Computed values

- monoclinic Mg2C3 in C2/m: r²SCAN + spin-orbit coupling Seebeck coefficient α (undoped, direction of maximum σ, T = 900 K) -523 uV/K, Seebeck coefficient α without doping (second most conductive axis, T = 900 K) -498 uV/K, Seebeck coefficient S of the undoped material at 900 K along the principal axis of lowest conductivity -374 uV/K
- InHf2(PO4)3 in R-3c: DFT-r2SCAN one-dimensional r.m.s. amplitude of vibration of indium atoms at 298 K 0.216 angstrom, one-dimensional r.m.s. amplitude of vibration of hafnium atoms at 298 K 0.065 angstrom, one-dimensional r.m.s. amplitude of vibration of phosphorus atoms at 298 K 0.072 angstrom, one-dimensional r.m.s. amplitude of vibration of oxygen atoms at 298 K 0.117 angstrom